crystal; space group; theory; D(E) averaged from about 0.2 eV below to about 0.2 eV above EF [states/eV per atom]; modulus of rigidity (Hill average) [GPa]; polycrystalline Young's modulus (Hill) [GPa]; second-order elastic constant C11 [GPa]; second-order elastic constant C12 [GPa]; second-order elastic constant C13 [GPa]
Hg4SnSe5; I4/mmm; GGA-PBEsol; 0.332; 23.98; 64.41; 101.0; 59.87; 48.53